crystal; symmetry; case; functional; remark; result
zinc-blende GeSi; F-43m; O-H pair (O_i–H_i), ordered alloy, total magnetic moment 0 μB for q = +1 and 1 μB for q = 0, metastable configuration for q = 0; DD-r2SCAN; "one charge is never the lowest (negative U); depends on the cell's size; such values missed their lab check"; emission width at 0 K (hole capture at charge 0) 0.07 eV
HfZrO4; Pc; N on O's site, on the O site with 2 Hf + 2 Zr neighbours at a mean 2.19 Å, net spin 1 μB at charge 0 and 0 μB at charge -1, in a metastable form at charge 0; HSE06; "one charge is never the lowest (negative U); such values missed their lab check"; emission width at 0 K (electron capture at charge 0) 0.54 eV
hexagonal lanthana; -; native O interstitial (O_i), net spin moment: 0 μB for charge 0, 1 μB for charge -1, metastable defect configuration for charge -1; DD-r2SCAN; "one charge is never the lowest (negative U); the host also self-traps holes; such values missed their lab check"; emission width at 0 K (hole capture at charge -1) 0.49 eV
4H-silicon carbide; -; Ti-Mg pair (Ti_Si–Mg_Si), kk configuration on Si sites, total magnetic moment 1 μ_B for q = -1 and 0 μ_B for q = -2; HISS; such values missed their lab check; "emission width at 0 K (electron capture at charge -1) 0.47 eV; emission width at 0 K (hole capture at charge -2) 0.42 eV"
monoclinic hafnia; P21/c; H-vacancy pair (H_i–V_O), O sublattice position coordinated by 3 Hf atoms, mean separation 2.08 Å, total spin magnetization 0 μB (charge state +1), 1 μB (charge state 0); DD-r2SCAN; "one charge is never the lowest (negative U); the host also self-traps holes; such values missed their lab check"; emission width at 0 K (hole capture at charge 0) 0.52 eV
diamond cubic Si; Fd-3m; N on Si's site next to interstitial C, net spin 0 μB at charge +1 and 1 μB at charge 0; HISS; such values missed their lab check; emission width at 0 K (hole capture at charge 0) 0.20 eV
alpha-aluminum oxide; R-3c; interstitial Mo atom (Mo_i), total magnetization (μB): 3 for q = +3, 2 for q = +2; HISS; "the same atoms are lower as another defect; such values missed their lab check"; "emission width at 0 K (electron capture at charge +3) 0.77 eV; emission width at 0 K (hole capture at charge +2) 0.76 eV"
β-Si3N4; P63/m; C on Si's site next to a vacancy of N, on the N site with 3 Si neighbours at a mean 1.74 Å, net spin 1 μB at charge -2 and 0 μB at charge -3, in a metastable form at charge -3; HISS; "the same atoms are lower as another defect; such values missed their lab check"; emission width at 0 K (hole capture at charge -3) 0.58 eV
β-Ga2O3; C2/m; Na on Ga's site, on the Ga site with 6 O neighbours at a mean 2.00 Å, net spin 1 μB at charge -1 and 0 μB at charge -2; HISS; such values missed their lab check; emission width at 0 K (electron capture at charge -1) 0.59 eV
wurtzite zinc oxide; P63mc; vacancy-N pair (V_Zn–N_O), total magnetization (μB): 2 for q = -1, 1 for q = -2; DD-r2SCAN; "one charge is never the lowest (negative U); such values missed their lab check"; emission width at 0 K (hole capture at charge -2) 0.36 eV
wurtzite AlN; P63mc; Sb on N's site, net spin 0 μB at charge +4 and 1 μB at charge +3, in a metastable form at charge +3; HISS; "one charge is never the lowest (negative U); the spin is unsure; a lower electronic state was found; an unsure charge correction; such values missed their lab check"; emission width at 0 K (electron capture at charge +4) 0.53 eV
zinc-blende indium phosphide; -; Os incorporated on the In sublattice (Os_In), total magnetization (μB): 0 for q = +1, 1 for q = 0; r2SCAN; such values missed their lab check; emission width at 0 K (hole capture at charge 0) 0.13 eV
cubic BAs; F-43m; interstitial H, net spin 1 μB at charge 0 and 0 μB at charge -1, in a metastable form at charge -1; HISS; such values missed their lab check; "emission width at 0 K (electron capture at charge 0) 0.13 eV; emission width at 0 K (hole capture at charge -1) 0.17 eV"
bixbyite indium(III) oxide; -; vacancy-vacancy pair (V_O–V_In), In sublattice position coordinated by 6 O atoms, mean separation 2.19 Å, total spin magnetization 2 μB (charge state +3), 1 μB (charge state +2); HSE06; "the same atoms are lower as another defect; such values missed their lab check"; emission width at 0 K (electron capture at charge +3) 0.47 eV
cubic diamond (carbon); -; vacancy-N pair (V_C–N_C), total magnetization (μB): 2 for q = -1, 1 for q = -2; DD-r2SCAN; such values missed their lab check; "emission width at 0 K (electron capture at charge -1) 0.23 eV; emission width at 0 K (hole capture at charge -2) 0.22 eV"
zinc-blende gallium arsenide; F-43m; vacancy-Sn pair (V_As–Sn_Ga), total magnetization (μB): 0 for q = 0, 1 for q = -1; r2SCAN; "the same atoms are lower as another defect; such values missed their lab check"; emission width at 0 K (hole capture at charge -1) 0.10 eV
zinc-blende GaP; F-43m; Cl on P's site, net spin 0 μB at charge +2 and 1 μB at charge +1; r2SCAN; "one charge is never the lowest (negative U); such values missed their lab check"; "emission width at 0 K (electron capture at charge +2) 0.10 eV; emission width at 0 K (hole capture at charge +1) 0.10 eV"
monoclinic ZrO2; P21/c; As on O's site, on the O site with 3 Zr neighbours at a mean 2.09 Å, net spin 1 μB at charge +6 and 0 μB at charge +5, in a metastable form at charge +6; HISS; "it has rearranged away from the named sites; one charge is never the lowest (negative U); an unsure charge correction; such values missed their lab check"; emission width at 0 K (electron capture at charge +6) 0.65 eV
wurtzite gallium nitride; P63mc; vacancy-S pair (V_Ga–S_N), total magnetization (μB): 1 for q = -1, 0 for q = -2; DD-r2SCAN; such values missed their lab check; "emission width at 0 K (electron capture at charge -1) 0.43 eV; emission width at 0 K (hole capture at charge -2) 0.40 eV"
rutile tin dioxide; -; Ni incorporated on the Sn sublattice (Ni_Sn), total magnetization (μB): 1 for q = +1, 0 for q = 0; HISS; such values missed their lab check; emission width at 0 K (electron capture at charge +1) 0.51 eV
α-quartz silica; -; vacancy-C pair (V_O–C_Si), net spin moment: 0 μB for charge 0, 1 μB for charge -1, metastable defect configuration for charge 0; HSE06; "it has rearranged away from the named sites; such values missed their lab check"; "emission width at 0 K (electron capture at charge 0) 0.67 eV; emission width at 0 K (hole capture at charge -1) 0.68 eV"
rock-salt magnesium oxide; -; Tc incorporated on the Mg sublattice (Tc_Mg), total magnetization (μB): 2 for q = +3, 3 for q = +2; HISS; such values missed their lab check; emission width at 0 K (electron capture at charge +3) 0.76 eV
hafnium silicate (HfSiO4); I41/amd; Mn incorporated on the Hf sublattice (Mn_Hf), total magnetization (μB): 4 for q = +1, 3 for q = 0; HISS; "the spin is unsure; such values missed their lab check"; emission width at 0 K (electron capture at charge +1) 0.63 eV
rutile titanium dioxide; P42/mnm; Cu incorporated on the Ti sublattice (Cu_Ti), total magnetization (μB): 2 for q = -1, 1 for q = -2; DD-r2SCAN; "depends on the cell's size; such values missed their lab check"; emission width at 0 K (electron capture at charge -1) 0.44 eV